Simulation summary

| Compound | Space group | Case | Method | Remark | Result |
|---|---|---|---|---|---|
| amorphous gallium zinc oxide with an atomic Ga:Zn ratio of 1:5 | - | O atom (bonded to 1 Ga and 2 Zn; 1.76 Å from the defect) at interstitial H (charge +1; as a hydroxyl; nearest metals Zn at 2.4 Å, Ga at 2.5 Å, Zn at 2.6 Å, Zn at 2.6 Å and Zn at 2.8 Å) | DFT (r2SCAN) | not checked against measurements; a learned potential made the glass; includes a lasting rearrangement of the glass; without the cell's charged background, about 0.2 eV higher per unit of positive charge; with the core hole its sign may differ | initial-state O 1s core-level binding energy shift relative to the O average in the defect-free film 0.39 eV; initial-state chemical shift of the O 1s XPS binding energy from the same atom's defect-free value 0.75 eV |
| slab of Al0.25Ga0.75N with Si3N4-covered polar faces | - | Si atom (bonded to 4 N at 1.69 to 1.81 Å; 1.7 Å from the defect's centre; 3.0 Å into the amorphous Si3N4 from the interface at the N face (000-1) of Al0.25Ga0.75N) at an N vacancy (charge +3; 4.0 Å into the amorphous Si3N4 from the interface at the N face (000-1) of Al0.25Ga0.75N) in a stack | r2SCAN ΔSCF on HSE06 geometries | atoms' shifts narrowly missed their lab check; one small model of the interface; the frozen core made Si's shifts 12% too large in test molecules | XPS binding-energy shift of Si 2p from the same atom's defect-free value 2.07 eV |
| orthorhombic RhSi | Pnma | vacancy-mediated Li diffusion, Si sublattice, paired with V_Si, lattice parameters b < a < c | optB86b-vdW on r2SCAN geometries | not checked against measurements | solute–vacancy binding energy (positive = attractive) 0.16 eV |
| amorphous indium zinc oxide with an atomic In:Zn ratio of 2:1 | - | In atom (bonded to 5 O at 2.04 to 2.22 Å), melt-quench model no. 6, without defects | DFT (r2SCAN) | such values missed their lab check, which had only other elements; a learned potential made the glass; the sign means little, as η is near 1 | ¹¹⁵In nuclear quadrupole coupling constant (C_Q) -108 MHz; EFG asymmetry parameter η 0.92 |
| acid dissociation [Ba(C6H5O2)(H2O)8]⁺ ⇌ [Ba(C6H4O2)(H2O)6] + 2 H2O + H⁺ in water | - | ligand, in any protonation state: catecholate | ωB97M-V/SMD//B3LYP-D4 with 12 explicit outer waters | this method missed its lab check; the method's mean absolute error on like measurements is 1.6 log units | acid dissociation constant (pKa) at 25 °C 12.3; standard Gibbs energy of reaction (Δ_rG°) at 25 °C 70.0 kJ/mol |
| elementary step MoOF4* → MoOF3* + F* on Al-covered Mo(110) with 14.3 preadsorbed Al atoms per nm² | - | in-plane cell area 1.12 nm² | r2SCAN+rVV10//rev-vdW-DF2 | the same calculation in rev-vdW-DF2 missed its lab check on clean surfaces' barriers; an adsorbed state may be short-lived; it may split as it lands | intrinsic activation energy of the surface step, from the adsorbed reactant 0.52 eV |
| amorphous gallium zinc oxide with an atomic Ga:Zn ratio of 5:1 | - | Ga atom (with a share of the trapped electrons; neighbours O at 1.84, 1.84 and 1.87 Å; nearest metal Ga at 2.39 Å; 1.76 Å from the defect) at an O vacancy with one H 2.2 Å away (charge -1; as H on metal; the missing O was bonded to 2 Ga and 1 Zn; the metals nearest to the vacant site are Ga at 1.6 Å, Ga at 1.7 Å, Zn at 2.4 Å, Ga at 3.0 Å and Ga at 3.1 Å) | HSE06 on r2SCAN geometries | such values missed their lab check; a learned potential made the glass; metals trap two of the electrons | ⁷¹Ga QCC (C_Q) -13.3 MHz; EFG asymmetry parameter η 0.63 |
| Mo on Al's site near the interface of amorphous Al2O3 on monolayer MoS2 | - | 5.0 Å into the amorphous Al2O3 from interface 1, at a site bonded to 4 O | r2SCAN+rVV10 | one site in one model; includes a wider rearrangement of the stack; not converged with the cell's size; the same calculation in HSE06 missed its lab check | (+2/+1) charge transition level above the VBM of monolayer MoS2 1.15 eV |
| amorphous In-Zn oxide (In:Zn = 1:5) | - | O atom (neighbours Zn at 1.91 Å (which has 4 O), Zn at 1.92 Å (4 O), Zn at 2.12 Å (5 O), Zn at 2.14 Å (4 O); 2.78 Å from the defect) at an O vacancy with one H 2.1 Å away (charge 0; as H on metal; the missing O was bonded to 4 Zn; the metals nearest to the vacant site are Zn at 1.9 Å, Zn at 2.0 Å, Zn at 2.1 Å, Zn at 2.4 Å and Zn at 2.7 Å) | HSE06 on r2SCAN geometries | not checked against measurements; a learned potential made the glass; it may ionize in a larger cell; this form is never the stable one in HSE06 | A_iso(¹⁷O) -72.7 MHz; smallest-magnitude principal component of the oxygen-17 hyperfine interaction -63.8 MHz; intermediate-magnitude principal value of the ¹⁷O hyperfine tensor -63.9 MHz; largest-magnitude principal value of the ¹⁷O hyperfine tensor -90.4 MHz |
| monolayer of MoS2 to which 5.7 O per nm² have been added | - | recoil ejection of S from the surface, kick along the outward normal to the S atom, which has 2 S-Mo and 1 S-S bonds to the surface and lies 4.55 Å below the highest atom, 1.40 nm² cell at 0 K | HSE06 on r2SCAN geometries | not checked against measurements | rigid dissociation energy for loss of neutral S (no atoms relaxed) 4.88 eV |
| reaction [CH3][N]1[SiH]2[N]([CH3])[C]12[CH3]* → cyclo[C(CH3)(NCH3)N(CH3)SiH]* on Ni(111) | - | - | rev-vdW-DF2 | not checked against measurements | ΔE_r (each adsorbed species calculated separately) 1.02 eV |
| 4H-SiC | P6_3mc | Sc–O defect pair (Sc_Si–O_i), lowest-energy configuration for each charge state | hybrid DFT (HSE06) | not checked against measurements | relaxation volume (charge state -1, electron reservoir at the VBM) 19.0 Å3; defect relaxation volume in charge state -1 at E_F = E_CBM 18.6 Å3; dE_f/dε_∥ ((001) biaxial strain, tension positive, charge state -1, E_F = E_VBM) -645 meV/%; strain sensitivity of the defect formation energy under [100] uniaxial tensile stress, signed minimum over orientations (q = -1, Fermi level at VBM) -317 meV/%; max. dE_f/dε over orientations (uniaxial stress ∥ [100], tensile ε > 0, q = -1, E_F = E_VBM) -133 meV/% |